DFT results

At the ωB97M-V//ωB97X-D3(BJ) level, gaseous PbH2 (name: lead dihydride) shows a weight of Pb-centered 6p orbitals in the relaxed anion's excess-electron orbital of 100 % and a root-mean-square radius of the excess electron's orbital at the optimized anion geometry of 2.2 Å.